DFT results

Cd2GaLiSe4 [I-4] / revM06 / calculated direct band gap: 3.683 eV
Ag3AsSe3 [R3c], (0001) in-plane biaxial strain of +1.5% / HSE06@PBE / calculated direct band gap: 1.694 eV
GaO4Ta [C2/m] / WC / calculated direct band gap: 4.364 eV
ordered Sb2Se1.25S0.25Te1.5 [Cm], under uniaxial strain of +3% in the [100] direction / HSE06+D3(BJ) / calculated direct band gap: 0.756 eV
C5RuSe5 [C2/c], at p = 2 GPa / M08-SO / calculated direct band gap: 3.823 eV
C16H14IN3Te2 [P1] / HSEsol / calculated direct band gap: 3.014 eV
CdI2-type S2Si, +2.25% shear deformation between [0001] and [1-100] / PBEsol+D3(BJ) / calculated direct band gap: 1.919 eV
Ba2Bi2O5 [P21/c], under uniaxial strain of +0.75% in the [010] direction / r²SCAN / calculated direct band gap: 2.388 eV